Simulation summary

crystal; symmetry; theory; result
W4Mo3; R-3m; SevenNet-0 (machine-learned potential); min. optical phonon freq. at Γ (imag. as negative) 50.51 cm^-1
tetragonal CHN; -; rVV10; min. optical phonon freq. at Γ (imag. as negative) 220.6 cm^-1
orthorhombic Sc₂Al₃P₃S₃; #25; PET-OMat-S (machine-learned potential); min. optical phonon freq. at Γ (imag. as negative) 15.42 cm^-1
triclinic KHTeO₃; #2; MACE-MPA-0 (machine-learned potential); min. optical phonon freq. at Γ (imag. as negative) 72.72 cm^-1
triclinic C₁₄H₁₀Al₂Cl₄O₄; #2; rVV10; min. optical phonon freq. at Γ (imag. as negative) 41.87 cm^-1
rhombohedral BaIn₂O₄; #166; vdW-DF2; min. optical phonon freq. at Γ (imag. as negative) 60.84 cm^-1
orthorhombic Hf₆MoCu; #47; MACE-MPA-0 (machine-learned potential); min. optical phonon freq. at Γ (imag. as negative) 58.86 cm^-1
monoclinic Mg₄Te₂I₃Br; #8; HSE06+D3(BJ); min. optical phonon freq. at Γ (imag. as negative) 51.87 cm^-1
trigonal Ca₃Mg₂Au₂P₄; #164; PBEsol; "min. optical phonon freq. at Γ (imag. as negative) 48.84 cm^-1; optical reflectance for 589 nm light 44.47 %; refractive index at 589 nm 4.376; extinction coefficient at 589 nm 1.618; refractive index at 193 nm 1.176; extinction coefficient at 193 nm 2.001"
hexagonal Ti₄InSiC₂; #187; PBEsol; min. optical phonon freq. at Γ (imag. as negative) 83.51 cm^-1
cubic YAgCuZn; #216; PBEsol; min. optical phonon freq. at Γ (imag. as negative) 84.04 cm^-1
tetragonal WRu₄Ag₃; #139; PET-OMat-S (machine-learned potential); min. optical phonon freq. at Γ (imag. as negative) 71.02 cm^-1